| Formula | Theory | Remark | Vacancy-mediated migration barrier of substitutional Ru on Ir sites, as an Ru–vacancy pair [eV] |
|---|---|---|---|
| Ru diffusion in bulk Ir | PBEsol | the same calculation in r2SCAN missed its lab check; not relaxed in its magnetic state | 3.00 |